Simulation summary

With DFT-r2SCAN, we obtain for tetragonal TlAlH4 [P4/mmm] a calculated Eg of 0.41 eV.